First-principles data

hexagonal As₂Si₃O₉ (P6₃/m, #176) / DFT-LDA / orientationally averaged effective hole mass (harmonic average): 3.145 m_e
orthorhombic Ca₂SeSO₆ (Pmn2₁, #31) / MACE-MPA-0 (machine-learned potential) / average volume per atom: 14.6 Å3/atom
C49 titanium disilicide, (0 0 1) face, 3.6 Å film / DFT-LDA (remark: doubtful: it includes the strain energy of another functional's geometry) / surface formation energy: 2.05 J m-2
trigonal K₂PtC₂ (potassium platinum carbide) (P3̄m1, #164), (112̄0) face, 10.2 Å film / HSE06@PBE / calculated band gap: 1.48 eV
L21 AlFe₂Nb, (1 1 0) face, 10.5 Å film / r2SCAN meta-GGA (remark: doubtful: it includes the strain energy of another functional's geometry) / surface formation energy: 3.03 J m-2
SnGeSeTe (R3m), I substituting for Se, 25% I / DFT (PBEsol) / lattice parameter a: 4.152 Å / c-axis length: 21.89 Å / average distance from the dopant site to its 6 nearest neighbors: 3.085 Å / lattice volume change on a per-atom basis: 3.847 %
monoclinic Ga₄PAs₂Sb (Cm, #8), (0 1 0) face, 8.2 Å film / DFT (PBE) / E_vac − E_VBM: 4.92 eV
monoclinic TaYSe₅S (Pm, #6) / r2SCAN+D3(BJ) / average distance from S to the nearest atom: 2.196 Å / average distance from Se to the nearest atom: 2.475 Å
Pb5Sn3Se8 (P2/m) / DFT (PBEsol) / lattice parameter a: 8.546 Å / lattice parameter b: 6.065 Å / c-axis length: 9.529 Å
monoclinic cobalt monogermanide (C2/m, #12), (1 0 0) face, 11.4 Å film / r2SCAN meta-GGA / N(E) within ~0.2 eV of E_F: 0.618 states/eV per atom
trigonal Mg₂CdZnO₄ (magnesium cadmium zinc oxide) (P3m1, #156) / DFT (PBEsol) / Debye characteristic temperature from elastic data: 388.0 K
trigonal AlGaNAs (P3m1, #156), (112̄0) face, 3.6 Å film / PBEsol+D3 / E_vac − E_VBM: 5.52 eV
monoclinic HfGeSi₄N₈ (Pm, #6) / DFT-LDA / enthalpy of formation: -1.24 eV/atom
HfZrP2I2 (Pm) / MACE-MPA-0+D3(BJ) (machine-learned potential) / mixing energy relative to ZrPI and HfPI in the P3m1 structure: -5.877 meV per atom
Pt2GeSi (P21/m), (010) surface, 7.4 Å film / DFT (PBE) / calculated band gap: 0.00 eV
Th2CeO6 (Immm) / r2SCAN meta-GGA / enthalpy of formation: -4.03 eV/atom
orthorhombic PbSnGeSiO₈ (Pmmm, #47) / MACE-MPA-0 (machine-learned potential) / B_0: 180 GPa
rhombohedral TaNbC₂ (tantalum niobium carbide) (R3̄m, #166), substitutional phosphorus impurity at the carbon site (P_C), 1 in 14 / MACE-MPA-0 (machine-learned potential) / energy of substitution: 0.72 eV
triclinic Ga₆As₃PN₂ (P1, #1) / DFT (PBEsol) / average distance from As to its 4 nearest neighbors: 2.440 Å
trigonal SnSSe (P3̄m1, #164), sheet, 2 layers / PBE+D3(BJ) / E_vac − E_VBM: 6.00 eV
hexagonal TaNb₃N₄ (tantalum niobium nitride) (P6̄m2, #187) / vdW-DF-cx / N(E) within ~0.4 eV of E_F: 0.114 states/eV per atom
rhombohedral rubidium hexafluoroarsenate(V) (RbAsF₆) (R3̄, #148), (112̄0) face, 3.8 Å film / DFT (PBEsol) / electron affinity: 3.62 eV
orthorhombic Mg₂Zn₃O₅ (magnesium zinc oxide) (Imm2, #44), substitutional nitrogen impurity at the oxygen site (N_O) (next to 3 Mg and 1 Zn), 10% N / HSE06 hybrid DFT / calculated HOMO-LUMO energy gap ΔE_HL: 2.032 eV / net spin magnetisation per cell: 1 μ_B / maximum spin magnetic moment on a single atom: 0.556 μ_B
LaCu2InO4 (C2/m) / DFT (PBE) (remark: without LO-TO splitting) / highest phonon wavenumber at q = 0 (without LO–TO splitting): 624 cm^-1